Simulation summary

CsTaB₂O₆ (Pmn2₁, No. 31) by r2SCAN + SOC → SOC-induced valence-band spin splitting 0.00 meV, conduction-band spin splitting Δc 16 meV, linear spin-splitting coefficient of the conduction band 0.23 eV Å
ThPa₂O₇ (R-3m, No. 166) by r2SCAN + SOC → SOC-induced valence-band spin splitting 0.00 meV, VB spin-splitting coefficient α 0.00 eV Å, conduction-band spin splitting Δc 0.00 meV, linear spin-splitting coefficient of the conduction band 0.00 eV Å
C₄H₂N₃O₄Rb (P2₁/c, No. 14) by r2SCAN + SOC → SOC-induced valence-band spin splitting 0.00 meV, VB spin-splitting coefficient α 0.00 eV Å, conduction-band spin splitting Δc 0.00 meV, linear spin-splitting coefficient of the conduction band 0.00 eV Å
KSr₂InBr₆ (R3, No. 146) by r2SCAN + SOC → SOC-induced valence-band spin splitting 6 meV, conduction-band spin splitting Δc 0.00 meV, linear spin-splitting coefficient of the conduction band 0.07 eV Å
Cs2MgBr3Cl (Immm) by r2SCAN + SOC → SOC-induced valence-band spin splitting 0.00 meV, VB spin-splitting coefficient α 0.00 eV Å, conduction-band spin splitting Δc 0.00 meV, linear spin-splitting coefficient of the conduction band 0.00 eV Å
C₇H₁₂Li₂O₁₁S (P-1, No. 2) by r2SCAN + SOC → SOC-induced valence-band spin splitting 0.00 meV, VB spin-splitting coefficient α 0.00 eV Å, conduction-band spin splitting Δc 0.00 meV, linear spin-splitting coefficient of the conduction band 0.00 eV Å
Cd₂Cl₃F (C2/m, No. 12) by r2SCAN + SOC → SOC-induced valence-band spin splitting 0.00 meV, VB spin-splitting coefficient α 0.00 eV Å, conduction-band spin splitting Δc 0.00 meV, linear spin-splitting coefficient of the conduction band 0.00 eV Å
Fr₄KBr₅ (I4/m, No. 87) by r2SCAN + SOC → SOC-induced valence-band spin splitting 0.00 meV, VB spin-splitting coefficient α 0.00 eV Å, conduction-band spin splitting Δc 0.00 meV, linear spin-splitting coefficient of the conduction band 0.00 eV Å
AuAlTe₂ (Ibam, No. 72) by r2SCAN + SOC → SOC-induced valence-band spin splitting 0.00 meV, VB spin-splitting coefficient α 0.00 eV Å, conduction-band spin splitting Δc 0.00 meV, linear spin-splitting coefficient of the conduction band 0.00 eV Å
elpasolite Cs₂KGaF₆ by r2SCAN + SOC → SOC-induced valence-band spin splitting 0.00 meV, VB spin-splitting coefficient α 0.00 eV Å, conduction-band spin splitting Δc 0.00 meV, linear spin-splitting coefficient of the conduction band 0.00 eV Å
Y₃ONS₂ (C2/m, No. 12) by r2SCAN + SOC → SOC-induced valence-band spin splitting 0.00 meV, VB spin-splitting coefficient α 0.00 eV Å, conduction-band spin splitting Δc 0.00 meV, linear spin-splitting coefficient of the conduction band 0.00 eV Å
ordered SnSe₁.₅S₀.₅ (Pm, No. 6) by r2SCAN + SOC → SOC-induced valence-band spin splitting 9 meV, conduction-band spin splitting Δc 8 meV
ThHfN₂Se (P2₁/m, No. 11) by r2SCAN + SOC → SOC-induced valence-band spin splitting 0.00 meV, VB spin-splitting coefficient α 0.00 eV Å, conduction-band spin splitting Δc 0.00 meV, linear spin-splitting coefficient of the conduction band 0.00 eV Å
C₈H₄N₂ (P2₁/c, No. 14) by r2SCAN + SOC → SOC-induced valence-band spin splitting 0.00 meV, VB spin-splitting coefficient α 0.00 eV Å, conduction-band spin splitting Δc 0.00 meV, linear spin-splitting coefficient of the conduction band 0.00 eV Å
Cs2RbTl3Cl6 (C2/m) by r2SCAN + SOC → SOC-induced valence-band spin splitting 0.00 meV, VB spin-splitting coefficient α 0.00 eV Å, conduction-band spin splitting Δc 0.00 meV, linear spin-splitting coefficient of the conduction band 0.00 eV Å
CsKB₈O₁₂F₂ (P321, No. 150) by r2SCAN + SOC → SOC-induced valence-band spin splitting 0.00 meV, conduction-band spin splitting Δc 0.00 meV